First-principles data

Within optB88-vdW//rev-vdW-DF2, the reaction of adsorbed Cp with adsorbed atomic O to form adsorbed cyclo[CCHCHCHCH] and adsorbed OH on Mo(321) (remark: not checked against measurements) is found to have a reaction energy (each species adsorbed separately) of 0.49 eV. W in an interstitial position (W_i) in monoclinic hafnium oxide (charge +1, spin 1/2, about C1 symmetry, nucleus: O with 4 Hf at 2.15 to 2.42 Å and 1 W at 2.20 Å, 2.2 Å from the atom with the most spin) was studied in DD-PBE0 on HSE06 geometries, where its isotropic ¹⁷O hyperfine coupling a equals -5.92 MHz, its axial ¹⁷O hyperfine coupling b (A∥ = a + 2b) equals -3.07 MHz, its quadrupole coupling eQVzz/h of ¹⁷O equals -2.41 MHz and its net spin on the atom (in its Voronoi cell) equals 0.029 electrons. MoOBr3 surface species on an MoSi2(112) slab (tetragonal, Si-terminated) was studied in rev-vdW-DF2 (remark: some starts fell apart, so it may be short-lived), where its zero-point energy change on adsorption equals 0.02 eV, its net Bader charge on the adsorbate equals -2.47 e, its work function change on adsorption (one adsorbate per 1.24 nm²) equals 0.38 eV and its highest harmonic wavenumber of the adsorbate equals 554 cm-1. gaseous Co(SiCl3)(CO)2⁺ (doublet, cation of: dicarbonyl(trichlorosilyl)cobalt) was studied in ωB97X-D3(BJ), where its lowest Hirshfeld spin population on one carbonyl ligand equals -0.04 and its highest Hirshfeld spin population on one carbonyl ligand equals 0.00. The reaction Ga-O + HF → Ga-F + H-O of one molecule with one Ga-O bond in amorphous-phase InGaZnO4 (at one 1.89 Å bond picked for a low product, with the attacked Ga bonded to 5 O, and the leaving O to 2 Ga and 1 Zn at angles of 96° and 149° to the bond, in the product) was studied in r2SCAN+rVV10 (remark: a learned potential made the glass; other bonds change too; the molecule falls apart with no barrier; the attacked bond doesn't fully break), where its Bader charge of the attacked Ga equals 2.01 e, its Bader charge of the leaving O equals -1.33 e, its Bader charge of the molecule's F equals -0.80 e and its Bader charge of the transferred H equals 0.66 e. aqueous [CdCl(OH)(H2O)3] (distorted trigonal bipyramidal, singlet) was studied in ωB97M-V/SMD//B3LYP-D4 with no outer waters, where its intrinsic atomic orbital charge on Cd equals 1.51 e, its intrinsic atomic orbital charge on the Cl ligand equals -0.81 e, its intrinsic atomic orbital charge on the hydroxide ligand equals -0.83 e, its mean intrinsic atomic orbital charge per water ligand equals 0.04 e and its intrinsic atomic orbital charge on the most positive H equals 0.428 e. Within ωB97X-D3(BJ), gaseous TaF3(NH2)⁺ (singlet, cation of: amidotrifluorotantalum) is found to have a Hirshfeld charge on the Ta atom of 1.25 e, a Hirshfeld charge on each F atom of -0.12 e and a Hirshfeld charge on the amido ligand of 0.13 e. A Cl atom (in Cl2H3HfN2; bonded to Hf; one of 2 alike) of the adsorbed product of the step O-HfCl3* + N2H4 → O-HfCl2(NHNH2)* + HCl (earlier: HfCl4 binds at O-H and loses Cl as HCl) on SiO2(101) (α-cristobalite, single SiOH: 4.9 nm⁻²) (surface coverage 0.61 nm⁻²) was studied in HSE06 ΔSCF on r2SCAN+rVV10 geometries (remark: its lab check passed, but had no case like this; the product may have lower forms), where its core-level Cl 2p3/2 binding energy (from the vacuum level of the adsorbate-free surface, calibrated to one measured line) equals 204.50 eV. the gas-phase reaction e + PO2Br → PO2 + Br⁺ + 2e was studied in r2SCAN-D4//ωB97X-D3(BJ) (remark: not checked against measurements), where its thermochemical threshold energy at 0 K equals 14.65 eV. the OH⁻ + YI2 fragmentation channel in DEA to gaseous YI2(OH) was studied in CCSD(T)//ωB97X-D3(BJ) (remark: not checked against measurements), where its thermochemical threshold energy at 0 K equals 3.92 eV. Within ωB97X-D3(BJ), an intermediate of the gas-phase silylation Ir(MeCp)(cod) + SiH4 → Ir(SiH3)(cod) + MeCpH (singlet, whose only reacting bonds are the old Ir-C and the new Ir-Si; MeCpH: 1-methylcyclopentadiene, cod: 1,5-cyclooctadiene) is found to have a Ir-C distance (bond that the reaction breaks) of 2.18 Å, a Ir-C Mayer bond order (bond that the reaction breaks) of 1.13, a H-Si distance (bond that the reaction breaks) of 2.37 Å, a H-Si Mayer bond order (bond that the reaction breaks) of 0.12, a Ir-Si distance (bond that the reaction forms) of 2.32 Å and a Ir-Si Mayer bond order (bond that the reaction forms) of 1.02. Within HSE06-D3(BJ)//r2SCAN+rVV10 with a ωB97M-V cluster correction, the reaction SnH2* → Sn* + H2(g) (elimination from an adsorbed fragment; the group's H leaves with one of its own H atoms) bridging neighbouring atoms of two dimers in one row (Si and Si) on Si(001) 2x1 (rest of the surface covered with H) (A_cell = 2.36 nm²) (remark: not checked against measurements) is found to have a reaction energy (to the separated products) of 0.31 eV and a reaction energy (to the adsorbed products, before desorption) of 0.54 eV.